DFT results

Calculations on 3C-SiC (F-43m) with DFT-PBEsol yield an energy relative to the P63mc (form 1) phase of 0.92 meV/atom.

With DFT-PBE, we obtain for 4H-ZnS (P63mc configuration 2 prior to optimization) (remark: doubtful: it includes the strain energy of another functional's geometry) an energy relative to the P63mc (form 1) phase of 0.50 meV/atom.